Computed values

1. Ca5P3O12 in P63/m: r²SCAN P 3p PDOS per atom integrated over occupied states 1.0, occupied P 3p band center relative to the Fermi level -9.17 eV, O 2p PDOS per atom integrated over occupied states 5.2, occupied O 2p band center relative to the Fermi level -6.86 eV
2. CoNiCu in P4/nmm: r²SCAN incompressibility 200 GPa
3. NiHgAgF6 in C2/c: r²SCAN+U F 2p PDOS per atom integrated over occupied states 5.7, VBM-referenced center of mass of the occupied F 2p partial DOS -3.13 eV
4. RuNi2ScC in P4/mmm: r²SCAN (remark: metallic, and in good metals electrons carry most of the heat) B/G ratio 2.88, P-wave velocity VP 6.44 km/s, transverse elastic wave velocity vt 3.14 km/s, Debye sound velocity vD 3.52 km/s, Debye temperature TD 458 K, minimum lattice thermal conductivity 1.3 W/m·K
5. La2Mg2Rh4B in I4/mmm: r²SCAN La 5d PDOS per atom integrated over occupied states 2.3, occupied La 5d band center relative to the Fermi level -2.98 eV, La 4f PDOS per atom integrated over occupied states 0.2, occupied La 4f band center relative to the Fermi level -2.26 eV, Rh 4d PDOS per atom integrated over occupied states 8.4, occupied Rh 4d band center relative to the Fermi level -2.75 eV
6. VTiS2 in Pmma: r²SCAN mean Bader charge on titanium atoms 1.47 e, mean Bader charge on vanadium atoms 1.28 e, mean Bader charge on sulfur atoms -1.38 e
7. NiLiRb5Si2O8 in C2/c: r²SCAN+U shifted to the HSE06 gap refractive index in the long-wavelength limit 1.61, electronic contribution to the dielectric constant 2.58, refractive index at 589 nm 1.62, long-wavelength birefringence 0.052, Δn at 589 nm 0.060, Abbe value 49
8. La2AgGa7 in P-4m2: r²SCAN La 5d projected DOS at the Fermi level (states/eV per La atom) 0.27, La 4f projected DOS at the Fermi level (states/eV per La atom) 0.087, Ag 4d projected DOS at the Fermi level (states/eV per Ag atom) 0.028, Ga 4s projected DOS at the Fermi level (states/eV per Ga atom) 0.023, Ga 4p projected DOS at the Fermi level (states/eV per Ga atom) 0.11
9. Bi3Pd2Ca3 in Cmcm: r²SCAN+rVV10 mean atoms-in-molecules (AIM) basin volume for Ca 15.2 Å³, mean atoms-in-molecules (AIM) basin volume for Pd 26.9 Å³, mean atoms-in-molecules (AIM) basin volume for Bi 36.0 Å³
10. PtCu5 in Cm: r²SCAN DOS at the Fermi level 0.32 per eV per atom
11. Li2SnP6O18 in P1: r²SCAN mean Bader charge on lithium atoms 0.92 e, mean Bader charge on tin atoms 2.80 e, mean Bader charge on phosphorus atoms 3.87 e, mean Bader charge on oxygen atoms -1.55 e
12. B33 HfPt in Cmcm: r²SCAN reflectance at a wavelength of 450 nm 45 %, reflectance at a wavelength of 550 nm 50 %, reflectance at a wavelength of 633 nm 53 %, reflectance at a wavelength of 650 nm 53 %
13. Cu3LaBa2O7 in Pmmm: r²SCAN La quadrupolar coupling magnitude 64.1 MHz, highest-frequency La NQR line 13.7 MHz
14. GaRh5Ti2 in Pbam: r²SCAN avg. Im ε_inter for λ from 800 to 2500 nm 36
15. TcCuKCl6 in P-31c: r²SCAN+rVV10 shifted to the HSE06 gap calculated excess of the optical onset over the energy gap 0.00 eV, photon energy hν at the 10 per micron onset of direct absorption 1.33 eV, direct optical absorption coefficient α at λ = 589 nm 0.00 per μm, ideal PCE at 0.5 μm absorber thickness (direct transitions only) 28.0 %
16. C12H8MnN8 in P21: r²SCAN+rVV10 hull distance 234 meV/atom, cohesive energy (E_coh) 5.24 eV/atom, ρ 1.75 g/cm^3
17. CuErSb2 in P4/nmm, Sb-121 Moessbauer spectrometry: r²SCAN average isomer shift relative to InSb 0.20 mm/s
18. AgSc2C in R-3m: r²SCAN DOS at the Fermi level 0.42 per eV per atom
19. RbPd2F5 in Imma: r²SCAN electron effective mass m* 5.30 m_0
20. YRu2Sb2 in I4/mmm: r²SCAN reflectance at a wavelength of 450 nm 38 %, reflectance at a wavelength of 550 nm 44 %, reflectance at a wavelength of 633 nm 45 %, reflectance at a wavelength of 650 nm 45 %
21. KPb2AcCl8 in Pmmm: r²SCAN+rVV10 shifted to the HSE06 gap refractive index in the long-wavelength limit 1.91, electronic contribution to the dielectric constant 3.64, refractive index at 589 nm 1.95, long-wavelength birefringence 0.007, Δn at 589 nm 0.007, Abbe value 27
22. Nb2Ru3Zn2 in C2/m: r²SCAN bulk resistivity times mean free path along the axis where the product is largest 26.4 ×10⁻¹⁶ Ω m²
23. Ga4CaBaO8 in Imm2: r²SCAN calculated lowest direct bandgap 3.84 eV
24. VAgTeO6 in P-31c: GW (G₀W₀@HSE06) QP renormalization factor Z_VBM 0.72, CBM quasiparticle weight Z 0.73